Computed values

HSE06 on r2SCAN+rVV10 geometries gives an unsupported 8-cation-layer (001) slab cleaved from ferroelectric o-ZrO2 (Pca21) (polar axis c, with 2 H2O taken up on each face and 1 × (H⁺ taken off on the positive face and H⁺ added on the negative face) per 27 Å² cell) (remark: not checked against measurements; sensitive to the arrangement of H; the k-mesh can miss a band edge) an ionisation energy (polarization's positive face) of 6.79 eV, an ionisation energy (polarization's negative face) of 5.97 eV, an electron affinity (polarization's positive face) of 1.59 eV, an electron affinity (polarization's negative face) of 0.77 eV and a calculated band gap (counting any surface states) of 5.20 eV.